First-principles data

crystal, space group, case, method, result
PdAuIn, Imma, on the lattice of NiAuIn, r2SCAN, lowest zone-centre optic mode frequency (negative when imaginary) -30.87 cm^-1
ScAuCo4, "F-43m, cubic", -, SevenNet-l3i5 (machine-learned potential), lowest zone-centre optic mode frequency (negative when imaginary) 87.57 cm^-1
orthorhombic AgCNS, -, -1% biaxial strain in the (001) plane, PBEsol, lowest zone-centre optic mode frequency (negative when imaginary) 17.71 cm^-1; average high-frequency dielectric constant 4.146; static refractive index n(0) averaged over directions 2.036
PdPt3, "I4/mmm, tetragonal", on the lattice of PdCu3, r2SCAN+SOC, DOS near EF (about ±0.2 eV) 1.188 states/eV per atom; mean Fermi velocity ⟨vF⟩ 3.864 10⁵ m/s
W4S3Se5, "P3m1, trigonal", +2.4% biaxial strain in the (0001) plane, PET-OMAD-S+D3(BJ) (machine-learned potential), E_strain 17.54 meV per atom; half-trace of the in-plane stress tensor (compression negative) 6.258 GPa
Cd2HgZnSe4, Pmm2, -, MACE-MPA-0 (machine-learned potential), E_form -0.54 eV per atom
Mo3WN2, "Pmm2, orthorhombic", -1% uniaxial strain along [001], HSE06, DOS near EF (about ±0.2 eV) 0.280 states/eV per atom; E_strain 1.819 meV per atom; uniaxial stress (tension positive) -5.368 GPa
SrCuGe, "P6_3/mmc, hexagonal", -, optB88-vdW, calculated bandgap energy 0.00 eV